* alpha-quartz SiO2 in P3221, C on Si's site next to C on Si's site, charge +1, spin 1/2, about C1 symmetry, nucleus: O with 2 Si at 1.61 Å, 2.61 Å from the atom with the most spin: DD-PBE0 on HSE06 geometries isotropic ¹⁷O hyperfine coupling a -2.88 MHz, axial ¹⁷O hyperfine coupling b (A∥ = a + 2b) -5.39 MHz, quadrupole coupling eQVzz/h of ¹⁷O -5.53 MHz, net spin on the atom (in its Voronoi cell) 0.025 electrons